the SiO2/Si(001) interface with a Si dangling bond backed by two Si and one O (model 3) (0.7 Å into the Si from interface 2, total charge 0, reaction: Si-H + H′2 → Si-H′ + HH′) was studied in HISS (remark: one path at one site in one model; the same calculation in HSE06 missed its lab check), where its energy of the initial state relative to the neutral passivated site alone and H2 in the gas equals 0.74 eV and its energy of the transition state relative to the neutral passivated site alone and H2 in the gas equals 2.39 eV.